DFT results

At the DFT (r2SCAN) level, LaY3Lu2N6 (C2) (remark: doubtful: the cell and its end members may not have kept one structure) shows a ΔH_mix relative to LaY5N6 (C2/m) and LaLu5N6 (C2/m) of 6.646 meV atom⁻¹. At the DFT-PBEsol level, LaYLu4N6 (C2) (remark: doubtful: the cell and its end members may not have kept one structure) shows a ΔH_mix relative to LaY5N6 (C2/m) and LaLu5N6 (C2/m) of 5.139 meV atom⁻¹.